Calculated properties

Within DFT-HSE06, AlAsO4 (space group Cmcm) is found to have a theoretical least direct gap of 5.09 eV and a theoretical band gap with spin-orbit coupling of 5.09 eV.